Calculated properties

r2SCAN ΔSCF on r2SCAN+rVV10 geometries run on Mo(110)-(2×1)-O (θ = 1/2, 3-fold hollow sites), surface Mo atom (bonded to 2 O and 10 Mo, and to F of the adsorbate; 1.1 Å below the adsorbate-free surface's top heavy atom; one of 2 alike) beside reacted F2 (split into 2 × F (on Mo)), 0.89 nm⁻² coverage (remark: its lab check passed, but had no case like this; other products may be lower) finished: Mo 3d5/2 XPS peak position on a Fermi-referenced binding-energy scale calibrated with one measured line = 228.39 eV, binding energy offset of the molybdenum 3d5/2 photoemission peak from the substrate's own peak = 0.49 eV, Mo 3d5/2 core-level shift excluding final-state screening, relative to the same line of the substrate = 0.62 eV, ΔBE_final(Mo 3d5/2) vs. substrate peak = -0.13 eV